Calculated properties

corundum-type Ti2O3, Ge substitutional on Ti, 1 in 16; GFN1-xTB (tight binding); DOS near E_F (about ±0.4 eV): 1.458 states/eV per atom
ScZrGe [P4/nmm], (001) surface, 15.0 Å film; HSE; calculated bandgap energy: 0.00 eV
ordered GaP0.5Sb0.5 [P3m1], (11-20) surface, 6.1 Å film; GGA-PBEsol; valence band maximum below the vacuum level: 5.07 eV
Ba2ZnBi2 [Cmc21], (100) surface, 9.7 Å film; HSE; valence band maximum below the vacuum level: 3.66 eV